Calculated properties

According to GGA-PBEsol, Se-site P in a sheet of WSSe (1/12 substitution) (remark: doubtful) has a WF of 5.86 eV.

At the DFT-LDA level, InAlO3 (R3c) shows an orientationally averaged effective hole mass (harmonic average) of 2.708 m_e.

At the optB86b-vdW level, a free-standing 2D crystal of NbWS4 (Cm) (1-layer slab) shows a WF of 6.03 eV.

According to GGA-PBE, CdZnW2O8 (P2) has a compression modulus of 105 GPa.

According to GGA-PBEsol, a neutral C vacancy (site 1 of 2) in Si5C4Ge (Cm) (30-atom cell, from the pure elements) (remark: doubtful: it relaxed to a cell whose proportions differ from the given one's by over 8%) has a formation enthalpy of 2.06 eV.

At the MACE-MPA-0 (machine-learned potential) level, a (101)-oriented Zr2Ni surface (I4/mcm) (4.0 Å thick layer) shows a surface energy σ of 1.72 J/m^2.

According to PET-MAD-S 1.6 (machine-learned potential), the (110) surface of TiNbRu2 (Fm-3m) (8.7 Å film) has a surface energy σ of 2.37 J/m^2.

According to r²SCAN, P substituting for Se (next to 3 Ti) in a sheet of TaTi2Se6 (8.33% P) has a DOS near EF (about ±0.4 eV) of 0.357 states/eV per atom.

At the GGA-PBEsol level, P-site S (site 2 of 2) in Ti2P (P31m) (1/9 substitution) shows a substitution energy of 0.22 eV.

At the HSE level, a sheet of MoSeTe shows a calculated bandgap of 0.00 eV.

At the r2SCAN+rVV10 level, a (001)-oriented Ti3Sn surface (Cmcm) (9.4 Å thick layer) shows a DOS near EF (about ±0.2 eV) of 1.243 states/eV per atom.

At the GGA-PBEsol level, a (001)-oriented rocksalt CsCl surface (Fm-3m) (3.4 Å thick layer) shows an ionisation energy of 5.68 eV. Measurements on CsCl (Pm-3m) find an ionisation energy of 7.71 eV (photoelectric threshold).

According to PBE+D3(BJ), Nb-site Bi in NbS2 (P6_3/mmc) (1/8 substitution) has a substitution energy of 4.58 eV.

According to r²SCAN, Ga5AlP3As3 (Pm) has a lattice parameter a of 6.811 angstrom, a b of 3.933 angstrom and a lattice parameter c of 9.631 angstrom.

According to GGA-PBE, a (101)-oriented CoNiSi4 surface (P4/mmm) (9.2 Å thick layer) (remark: doubtful: it includes the strain energy of another functional's geometry) has a surface energy σ of 1.28 J/m^2.

At the GGA-PBE level, a (010)-oriented MgSn2O3 surface (P2_1/m) (4.0 Å thick layer) shows an ionisation energy of 4.81 eV.